Computed values

wurtzite aluminium nitride, Sc–vacancy complex (Sc<sub>Al</sub>–V<sub>Al</sub>), charge -2, spin 1/2, about C1 symmetry, nucleus: Al with 4 N at 1.87 to 1.90 Å, 1.87 Å from the atom with the most spin, the lower in isotropic coupling's size of 2 such / DFT-HSE06 (remark: the isotropic part lacks core polarization) / principal ²⁷Al hyperfine coupling of smallest magnitude -27.1 MHz / intermediate-magnitude principal component of A(²⁷Al) -30.2 MHz / largest-magnitude principal value of the ²⁷Al hyperfine tensor -30.7 MHz
α-Al2O3 [R-3c], Co on Al's site, charge -1, spin 3/2, about C3 symmetry, nucleus: Al with 6 O at 1.83 to 2.02 Å, 2.78 Å from the atom with the most spin, mean of 3 alike / DFT-HSE06 (remark: the isotropic part lacks core polarization) / principal ²⁷Al hyperfine coupling of smallest magnitude -1.06 MHz / intermediate-magnitude principal component of A(²⁷Al) -1.13 MHz / largest-magnitude principal value of the ²⁷Al hyperfine tensor 1.51 MHz